Simulation summary

formula	symmetry	functional	remark	result
KLi2PO3S	Cm	PBEsol	doubtful	hole mass (harmonic mean over directions) 2.700 m_e
La4Te3SeS2	Pm	r2SCAN+D3(BJ)	-	hole mass (harmonic mean over directions) 1.670 m_e; highest zone-centre vibration of the computed cell 214.2 cm⁻¹; energy of mixing from La2Te2S and La2Se2S in the R-3m structure 2.424 meV/atom
monoclinic CdZnSi2Sb2P2	C2	AM05	-	hole mass (harmonic mean over directions) 0.158 m_e; energy of mixing from CdZnSi2P4 and CdZnSi2Sb4 in the I-4 structure 64.18 meV/atom
rhombohedral Ca2Ga4SO7	R3m	PBEsol	-	hole mass (harmonic mean over directions) 0.822 m_e; shear modulus (Hill average) 30.48 GPa; Young's modulus (Hill average) 84.48 GPa; elastic constant C11 185.2 GPa; elastic constant C12 139.4 GPa
monoclinic TlRbBi2S4	C2	r2SCAN	-	hole mass (harmonic mean over directions) 0.585 m_e
trigonal NaInTiF6	P312	r2SCAN	-	hole mass (harmonic mean over directions) 1.615 m_e
orthorhombic Na2CdSiS2Se2	Fmm2	HSE06	doubtful	hole mass (harmonic mean over directions) 0.973 m_e
cubic Sr3PBr3	Pm-3m	LDA	-	hole mass (harmonic mean over directions) 0.333 m_e; shear modulus (Hill average) 22.13 GPa; Young's modulus (Hill average) 56.45 GPa; elastic constant C11 105.1 GPa; elastic constant C12 10.34 GPa
monoclinic Na2HfCl2Br4	C2/m	MVS	doubtful	hole mass (harmonic mean over directions) 2.761 m_e
orthorhombic Y2OS2	Ibam	r2SCAN	-	hole mass (harmonic mean over directions) 0.502 m_e; highest zone-centre vibration of the computed cell 545.1 cm⁻¹
monoclinic K3La3S3Te2Se	Cm	N12	-	hole mass (harmonic mean over directions) 0.840 m_e; energy of mixing from KLaSSe and KLaSTe in the R3m structure 4.246 meV/atom
rhombohedral LiMgP	R-3m	r2SCAN+D3(BJ)	-	hole mass (harmonic mean over directions) 0.467 m_e
monoclinic Be3Zn3TeSe5	Cm	PBEsol	doubtful: it relaxed to a cell whose proportions differ from the given one's by over 8%	hole mass (harmonic mean over directions) 0.309 m_e; shear modulus (Hill average) 35.32 GPa; Young's modulus (Hill average) 90.09 GPa; highest zone-centre vibration of the computed cell 497.8 cm⁻¹; energy of mixing from BeZnTe2 and BeZnSe2 in the R3m structure 28.95 meV/atom; Poisson's ratio (Hill average) 0.275
Sc2TlO4F	C2/m	PBEsol	-	hole mass (harmonic mean over directions) 1.446 m_e; shear modulus (Hill average) 45.47 GPa; Young's modulus (Hill average) 124.0 GPa; Poisson's ratio (Hill average) 0.363; longitudinal speed of sound in a polycrystal 5.534 km/s
monoclinic Na2ThBrCl5	Cm	rVV10	doubtful	hole mass (harmonic mean over directions) 2.050 m_e
trigonal RbScSnBr6	P312	PBEsol	doubtful	hole mass (harmonic mean over directions) 4.812 m_e